Computed values

[r2SCAN] a-InGaZnO (In:Ga:Zn = 1:3:2), Ga atom (bonded to 5 O; 3.72 Å from the defect) at interstitial H (charge -1; as a hydroxyl; nearest metals Ga at 2.4 Å, Zn at 2.5 Å, In at 3.1 Å, Ga at 3.4 Å and Zn at 3.7 Å) (remark: such values missed their lab check; a learned potential made the glass; it may ionize in a larger cell; metals trap two of the electrons, and in HSE06 such forms are almost never as stable as charge +1): ⁷¹Ga C_Q = -19.3 MHz, quadrupolar asymmetry parameter ηQ = 0.52
[detailed balance with unit sticking on optB88-vdW//rev-vdW-DF2] SiCl3CH3 on CsCl-type RuSi(110) terminated by both Ru and Si (remark: the same calculation in rev-vdW-DF2 missed its lab check on binding energies): log10 k_des(200 °C) in s⁻¹ = 11.1, log10 k_des(300 °C) in s⁻¹ = 11.9, log10 k_des(400 °C) in s⁻¹ = 12.4
[HSE06-D3//r2SCAN+rVV10] AlMe3 adsorbed on fluorinated anatase TiO2(001), with 4.7 terminal F per nm², not dissociated, surface concentration 0.78E14 cm-2 (remark: not checked against measurements; the real surface's reconstruction is left out; counts from the monomer, though the vapour can be largely dimers; at best metastable, as a reacted form is lower in r2SCAN+rVV10): E_slab+ads − E_slab − E_ads,free = -1.43 eV
[ωB97X-D3(BJ)] gaseous ZrF4(NH3)⁻, doublet, anion of: amminetetrafluorozirconium (remark: the ion is at best metastable): Zr Hirshfeld charge = 0.37 e, lowest Hirshfeld partial charge on any F atom = -0.38 e, Hirshfeld charge of the most positive fluorine atom = -0.36 e, net Hirshfeld charge on coordinated NH₃ = 0.12 e, Hirshfeld atomic spin population of zirconium = 0.81, lowest Hirshfeld spin population on a single F atom = 0.01
[scalar-relativistic Hartree-Fock] free pair of neutral boron atoms, lowest state found, head-on (180° c.m. scattering), c.m. energies (remark: not checked against measurements): minimum approach distance at an energy of 1 eV = 1.155 angstrom, minimum approach distance at an energy of 3 eV = 1.098 angstrom, minimum approach distance at an energy of 10 eV = 0.970 angstrom, minimum approach distance at an energy of 30 eV = 0.747 angstrom, minimum approach distance at an energy of 100 eV = 0.4712 angstrom, minimum approach distance at an energy of 300 eV = 0.3003 angstrom
[harmonic transition-state theory on RPBE//rev-vdW-DF2] the reaction CNH2* → CNH* + H* on Ru(10-11): log10 of the forward rate constant in s⁻¹ at 200 °C = 2.4, log10 of the forward rate constant in s⁻¹ at 300 °C = 4.3, log10 of the forward rate constant in s⁻¹ at 400 °C = 5.7, log10 of the site-normalized backward rate constant in s⁻¹ at unit coverages, 300 °C = 2.5
[HSE06] O-site vacancy in the amorphous phase of Ga2O3, Δμ = 0 relative to ½O2, EF = CBM, sample 7 with 180 atoms (remark: a learned potential made the glass; not checked against measurements): ΔEf of the most stable configuration among the sites, q = +2 = 3.26 eV
[binary-encounter-Bethe (BEB) theory on Hartree-Fock orbitals with an ωB97M-V threshold] gaseous AlMe2(SiH3), name: dimethyl(silyl)aluminium (remark: not checked against measurements): Maxwellian electron-impact ionization rate coefficient at Te = 2 eV = 4.4e-16 m³/s, Maxwellian electron-impact ionization rate coefficient at Te = 3 eV = 3.4e-15 m³/s, Maxwellian electron-impact ionization rate coefficient at Te = 5 eV = 2.1e-14 m³/s, Maxwellian electron-impact ionization rate coefficient at Te = 10 eV = 1.1e-13 m³/s
[rev-vdW-DF2 with spin-orbit coupling] 4-monolayer-thick WS2 film stacked AbA/BcB/AbA/BcB from bottom to top, site order bottom to top, uppercase = anion, symmetric double-gate doping, Tel = 300 K, fixed ions, ΔV = V_vac(top) − V_vac(bottom), each extrapolated to the midplane of the outermost atoms (remark: the same calculation in r2SCAN+rVV10 missed its lab check): potential step at an electron density of 3×10¹³ cm⁻² = -28.7 mV
[transition-state theory on HSE06-D3(BJ)//r2SCAN+rVV10] amorphous SiO2 with 4.1 OH/nm², Mo(C6H6)2 adsorbed on a full inhibitor layer of (dimethylamino)trimethylsilane (bound by SiMe3(NMe2) + H* → SiC3H9* + C2H7N; 2.8 per nm²), 1.45 nm² of surface per supercell (remark: not checked against measurements; a structure isn't fully relaxed; one patch of a glass that a learned potential made; the slab has a lower form; with estimated vibrations): Arrhenius activation energy of molecular desorption at 250 °C = 0.53 eV, base-10 logarithm of the rate constant for desorption of the intact molecule in s⁻¹ at 150 °C = 10.1, base-10 logarithm of the rate constant for desorption of the intact molecule in s⁻¹ at 250 °C = 11.3, base-10 logarithm of the rate constant for desorption of the intact molecule in s⁻¹ at 350 °C = 12.1
[transition-state theory on HSE06-D3(BJ)//r2SCAN+rVV10] clean Ge(111)-(2×2) with adatoms, reaction AsH3(g) → AsH2* + H* (dissociative adsorption; AsH2 goes to the Ge adatom and H to the Ge rest atom) at an adatom and the nearest rest atom (bare Ge and bare Ge), slab model with a 1.66 nm² lateral cell (remark: r2SCAN+rVV10 missed its lab check on barriers): log10 of the gas-surface reaction rate in s⁻¹ per free site at a reactant gas pressure of 1 Torr and 300 °C = 2.5, log10 of the gas-surface reaction rate in s⁻¹ per free site at a reactant gas pressure of 1 Torr and 400 °C = 2.5, log10 of the gas-surface reaction rate in s⁻¹ per free site at a reactant gas pressure of 1 Torr and 500 °C = 2.5, log k (base 10, s⁻¹) referenced to the adsorbed state, T = 300 °C = 8.3, log k (base 10, s⁻¹) referenced to the adsorbed state, T = 400 °C = 8.8, log k (base 10, s⁻¹) referenced to the adsorbed state, T = 500 °C = 9.1
[r2SCAN] baddeleyite (zirconia), complex formed by H in an interstitial position and a Si dopant on a Zr site, charge +1, C1 symmetry, local vibrational mode: the 4th highest of 6, mainly a stretch of O-Si (remark: its lab check passed, but had no case like this): ²⁸Si→³⁰Si isotope shift of the harmonic frequency for the defect's Si atom = -5.6 1/cm, change in harmonic vibrational frequency on ¹⁸O labelling of one ¹⁶O lying 1.64 Å from the Si of the defect = -31.1 1/cm
[rev-vdW-DF2] one As atom replacing one Si atom 3.1 Å under the Si-terminated (111) face of TiSi2 in the C54 structure, a < b < c setting (remark: this method missed its lab check on pure metals; the clean surface is partly reconstructed): substitution energy E_sub with AsH3 gas minus 3/2 H2 as the As reservoir and solid Si as the Si reservoir = -0.71 eV, energy change on moving the impurity to this site from an equivalent site 4.4 Å below the surface = 0.02 eV
[LAK] half-Heusler MgPdSb, structure optimized with r2SCAN: ρλ at constant λ = 11.4 ×10⁻¹⁶ Ω m²
[harmonic transition-state theory on RPBE//rev-vdW-DF2] reaction Al(N(CH3)3)* → Al* + N(CH3)3* on Rh(111) precovered with 11.9 AlF per nm², slab area 1.01 × 10⁻¹⁴ cm² per cell (remark: the layer rearranges into a higher form than its reference, and a lower one may exist; the search may have missed a lower arrangement of the layer; only an estimate, as no saddle converged): log10 of the forward rate constant in s⁻¹ at 200 °C = 13.0, log10 of the forward rate constant in s⁻¹ at 300 °C = 13.1, log10 of the forward rate constant in s⁻¹ at 400 °C = 13.1, log10 of the site-normalized backward rate constant in s⁻¹ at unit coverages, 300 °C = 8.9
[LAK on r2SCAN geometries] 0.463 at.% B-substituted Ge (Fd-3m, impurity density 2.0×10²⁰ cm⁻³), neutral dopants arranged periodically, fixed undoped r2SCAN cell, without spin-orbit interaction, Ec evaluated at L (remark: not checked against measurements): undoped-host Γ-valley offset EΓ − Ec = 0.032 eV, doping-induced shift of the Γ valley relative to the conduction band edge = -0.004 eV, energy separation of the Δ valley at 0.81 ΓX from the conduction band edge in the undoped material = 0.301 eV, change in E_valley − Ec on doping for the conduction valley at k = 0.81 ΓX = 0.004 eV
[DD-RSH-CAM] zinc-blende ZnSe, Hf dopant on a Zn site (remark: spin-orbit coupling matters here, and is left out; less sure for a partly filled d or f shell): (2+/+) double donor level above the valence band = 2.06 eV, (2+/+) double donor level below the conduction band = 1.02 eV, (+/0) donor level above the valence band = 2.88 eV, (+/0) donor level below the conduction band = 0.20 eV
[HSEsol] periclase (magnesium oxide), complex formed by a Mg monovacancy and a F dopant on an O site, minimum-energy configuration at every charge state (remark: not checked against measurements): relaxation volume of the defect with charge 0 = 1.6 Å³
[r2SCAN+rVV10] ClF3 on Si(100)-(2×1) with each dimer atom capped by a single Cl, not dissociated, surface concentration 0.85E14 cm-2 (remark: at best metastable, as a reacted form is lower in r2SCAN+rVV10): smallest interatomic distance between non-bonded adsorbate F and surface Cl atoms = 3.17 angstrom, maximum adsorption-induced Cl–F bond length change = 0.004 angstrom
[LC-ωPBE-D3(BJ)/SMD//B3LYP-D4] the aqueous cleavage of the Si-C bond of Si(OSiH3)3-CH3 (a cluster model of a low-k organosilicate) by F⁻, 3 further explicit waters, etchant at 1 mol/L, associative path (remark: this method missed its lab check; the change with temperature is unreliable; B3LYP-D4 and ωB97M-V disagree, so the saddle may be misplaced): base-10 logarithm of the per-bond Eyring rate in s⁻¹ at 80 °C and an etchant concentration of 1 mol L⁻¹ = -18.7
[PBEsol on r2SCAN geometries] excess Co atom in a SiC:H dielectric with 42% H, q = -1, midgap Fermi level, mean over the most stable site in each supercell (remark: not checked against measurements; the glass is a bond-switching model; the glass settled further in some cells): solution energy with bulk cobalt as the reference state = 1.37 eV, solution energy relative to a free cobalt atom = -4.45 eV
[r2SCAN] the fcc Ir(111) / 4 atomic planes of rock-salt HfN(001) / fcc Ir(111) junction, listed from the bottom up, matched at 5:3:5 surface cells, strained by up to 2.7%, each crystal's close-packed rows turned from the last one's by 14° then 14°, the two leads aligned (remark: an idealized interface): interplanar separation across the HfN/upper Ir interface = 2.66 angstrom, minimum N-Ir distance at the interface between the HfN and the upper Ir = 3.19 angstrom, minimum Hf-Ir distance at the interface between the HfN and the upper Ir = 2.67 angstrom
[LAK + Boltzmann transport with a constant relaxation time] V2P (divanadium phosphide) (Pnma), r2SCAN-relaxed structure, b < a < c (remark: the same calculation in r2SCAN missed its lab check on Hall coefficients for a constant mean free path): ordinary Hall coefficient R0 at 295 K in a weak field parallel to a (negative for electron-like carriers) = -1.80 ×10⁻¹⁰ m³/C, initial slope dρ_H/dB of the ordinary Hall resistivity for B ∥ b at 295 K (negative if electron-like) = -3.21 ×10⁻¹⁰ m³/C, RH (ordinary, B → 0, B ∥ c, T = 295 K, negative if electron-like) = -2.07 ×10⁻¹⁰ m³/C, directional mean of the ordinary Hall coefficient for ωcτ ≪ 1 at 295 K (RH < 0 for electrons) = -2.36 ×10⁻¹⁰ m³/C
[HSE06 on r2SCAN+rVV10 geometries] wurtzite AlN with Sc on 8.33% of the cation sites, (0001) film at +3% biaxial strain, one quasi-random Al44Sc4N48 cell, lowest unconstrained path found for polarization reversal in 48 formula units (remark: not checked against measurements): transition-state energy for polarization switching, relative to the initial polar state = 68.4 meV per formula unit
[ωB97M-V/SMD//B3LYP-D4] first transition state in the aqueous cleavage of the Si-N bond of Si(NH2)3-N(SiH3)2 (a cluster model of silicon nitride) by two HF, 3 further explicit waters, etchant at 1 mol/L, its parts already together, associative path; at this point: Si-F forms: Si–N(leaving group) Wiberg bond index = 0.76, partial charge on the central Si from IAO population analysis = 1.73 e, leaving N atom charge (IAO) = -1.32 e, Si-F WBO (bond being formed) = 0.11
[RPBE on rescaled PBEsol geometries] Ir (iridium) (Fm-3m), [011] step on the (100) surface, unreconstructed, monatomic step, from vicinal (5 -1 1), terrace width 6.8 Å (remark: the same calculation in r2SCAN+rVV10 missed its lab check): E_step per period along the step = 144 meV, E_step per unit length = 52.2 meV/Å
[B2GP-PLYP-D3(BJ)//ωB97X-D3(BJ)] gas-phase EI fragmentation pathway InF2(OH) + e⁻ → InF(OH) + F⁺ + 2e⁻ (remark: not checked against measurements): thermochemical threshold at 0 K = 21.77 eV
[PBE0-D3(BJ)/SMD//B3LYP-D4] the aqueous oxidation of the Si-H bond of Si(SiH3)3-H (a cluster model of silicon) by H2O2, 3 further explicit waters, etchant at 1 mol/L, multistep oxidation (remark: this method missed its lab check): Gibbs free energy of the reactant complex relative to the separated reactants at 25 °C = 31.3 kJ/mol, free energy of TS1 with respect to the isolated reactants at 25 °C (Si–O formation with 2 H transfers) = 109.1 kJ/mol, ΔG(INT) vs. separated reactants (adduct, 25 °C) = 107.4 kJ/mol, Gibbs free energy change from the free reactants to the second transition state (H–O bond forms as the Si–H and O–O bonds break) at 25 °C = 140.0 kJ/mol, relative Gibbs energy of the post-reaction complex (25 °C, separated reactants as zero) = -377.7 kJ/mol
[r2SCAN] phosphorus segregated at the Mo(110)∥Si-terminated 3C-SiC(111) coincidence interface, energetically preferred site, 0.84 nm² of interface per solute atom, 6:5 surface cells matched at 19.5°, mismatch strain of 2.3% and 0.2% taken up by SiC (remark: an idealized interface, with no sites tried inside the SiC): distance from the P solute to the nearest Mo atom = 2.33 angstrom, Bader charge of the P solute = -1.10 e, Hirshfeld-partitioned magnetic moment of solute P = 0.00 μ_B, Voronoi volume VV of solute P = 14.3 Å³
[PBEsol (partly with r2SCAN force constants) + T-matrix and Boltzmann transport] alpha-alumina, K dopant on an Al site, 1×10²⁰ cm⁻³ defects in the -2 charge state, K displaced from the lattice site on relaxation, without phonon–carrier scattering (remark: the same calculation in r2SCAN missed its lab check on dopants that give free carriers): average defect scattering rate of 2 THz phonons from mass contrast alone = 0.017 ns⁻¹, average defect scattering rate of 3 THz phonons from mass contrast alone = 0.099 ns⁻¹, average defect scattering rate of 4 THz phonons from mass contrast alone = 0.39 ns⁻¹, average defect scattering rate of 6 THz phonons from mass contrast alone = 4.6 ns⁻¹, average defect scattering rate of 8 THz phonons from mass contrast alone = 20 ns⁻¹, average defect scattering rate of 12 THz phonons from mass contrast alone = 15 ns⁻¹
[ωB97M-V/SMD//B3LYP-D4 with no outer waters] Ru(C3H4N2)(H2O)5²⁺ (aq), octahedral, singlet, ligand bound by 1 ring N, protonated at ring N; ligand, in any protonation state: imidazole: WBI between Ru and the donor N atom in the ligand ring = 0.47, lowest Ru–OH2 Wiberg bond index = 0.23, largest Ru–O(water) Wiberg bond index = 0.29
[r2SCAN] Cu (copper) (Fm-3m), self-supporting film (orientation (100), thickness 1.07 nm), 6 atomic layers thick, top surface covered by an ordered oxygen overlayer at 7.8 atoms nm⁻², T = 300 K, current ∥ [011] (remark: not checked against measurements): ballistic electrical conductance per unit width with a rigid -0.2 eV shift of the Fermi level = 11.9 G₀/nm, ballistic electrical conductance per unit width with a rigid -0.1 eV shift of the Fermi level = 12.0 G₀/nm, ballistic electrical conductance per unit width with a rigid +0.1 eV shift of the Fermi level = 12.7 G₀/nm, ballistic electrical conductance per unit width with a rigid +0.2 eV shift of the Fermi level = 11.4 G₀/nm